Simulation summary

interstitial H near the interface of amorphous Al2O3 on bixbyite In2O3(001), 1.3 Å into the bixbyite In2O3 from interface 2, bonded to 1 O at charge +1, bonded to 1 In at charge -1 by HSE06 (remark: one site in one model; one charge is only metastable; its depth differs with its charge; this method missed its lab check) -> transition level above valence band of bixbyite In2O3 (+1/-1) 3.96 eV, transition level below conduction band of bixbyite In2O3 (+1/-1) -1.35 eV, transition level above valence band of amorphous Al2O3 (+1/-1) 3.50 eV, transition level below conduction band of amorphous Al2O3 (+1/-1) 1.94 eV